Calculated properties

tetragonal HgTa2O6 [P42/mnm, #136] was studied in hybrid DFT (HSE06), where its unit cell dimension a equals 4.895 Å, its c-axis lattice parameter equals 9.561 Å, its mass per unit volume equals 9.546 g cm⁻³, its mean distance to the closest neighbouring atom equals 2.009 Å, its shortest center-to-vertex distance in the Ta coordination polyhedron equals 1.965 Å and its d_max from Ta to its first coordination shell equals 2.017 Å.
trigonal CsGeO6Cl [P312, #149] (+1.6% [11-20] uniaxial strain) was studied in hybrid DFT (HSE06), where its unit cell dimension a equals 4.716 Å, its c-axis lattice parameter equals 6.794 Å, its mass per unit volume equals 4.230 g cm⁻³, its mean distance to the closest neighbouring atom equals 1.838 Å, its shortest center-to-vertex distance in the Cs coordination polyhedron equals 3.015 Å and its d_max from Cs to its first coordination shell equals 3.027 Å.
monoclinic PdNi3 [C2/m, #12] (spin polarization neglected) was studied in DFT-PBEsol, where its unit cell dimension a equals 8.355 Å, its b equals 2.577 Å, its c-axis lattice parameter equals 4.357 Å, its mass per unit volume equals 10.20 g cm⁻³ and its mean distance to the closest neighbouring atom equals 2.478 Å.
NbRuFeIn [F-43m] was studied in DFT (r2SCAN), where its unit cell dimension a equals 6.231 Å, its mass per unit volume equals 10.01 g cm⁻³, its mean distance to the closest neighbouring atom equals 2.698 Å, its shortest center-to-vertex distance in the In coordination polyhedron equals 2.698 Å and its d_max from In to its first coordination shell equals 2.698 Å.
Within DFT-PBEsol, Cr5NiTe8 [P2/m] (-0.5% biaxial strain in the (001) plane) is found to have a unit cell dimension a of 6.711 Å, a b of 3.872 Å, a c-axis lattice parameter of 11.80 Å, a mass per unit volume of 7.255 g cm⁻³, a mean distance to the closest neighbouring atom of 2.659 Å and a shortest center-to-vertex distance in the Ni coordination polyhedron of 2.639 Å.
Within DFT (r2SCAN), rhombohedral NiAgCu5 [R3m, #160] is found to have a unit cell dimension a of 2.599 Å, a c-axis lattice parameter of 43.83 Å, a mass per unit volume of 9.412 g cm⁻³ and a mean distance to the closest neighbouring atom of 2.515 Å.
trigonal Sc6Sn2O [P-3m1, #164] was studied in DFT (r2SCAN), where its unit cell dimension a equals 6.332 Å, its c-axis lattice parameter equals 5.161 Å, its mass per unit volume equals 4.848 g cm⁻³ and its mean distance to the closest neighbouring atom equals 2.434 Å.
hexagonal Hf6NiGa2 [P-62m, #189] (-1% [0001] uniaxial strain) was studied in DFT (r2SCAN), where its unit cell dimension a equals 7.716 Å, its c-axis lattice parameter equals 3.311 Å, its mass per unit volume equals 12.34 g cm⁻³, its mean distance to the closest neighbouring atom equals 2.736 Å, its shortest center-to-vertex distance in the Hf coordination polyhedron equals 2.559 Å and its d_max from Hf to its first coordination shell equals 3.311 Å.